Calculated properties

- amorphous SiO2 with 4.1 OH per nm², band of the Si-O stretch of OH bonded to Si (mixed with the bend of OH bonded to Si; the 3rd highest in wavenumber of 3 such; one mode per cell) at the reacting site after the step O-H* + O-Ru(C5H5)* → (O)2Ru* + CpH (earlier: RuCp2 binds at O-H and loses Cp as CpH), 1.5 nm² cell: r2SCAN+rVV10 (remark: one small patch, and a learned potential made the glass; the product may have lower forms) average length of the stretching bonds 1.617 Å, Cartesian interatomic force constant along the bond 28.1 eV/Å², participation of the named motion in the band 51 %